[SevenNet-l3i5 (machine-learned potential)] PtNi3SiGe3 [Pm]: K0 = 147 GPa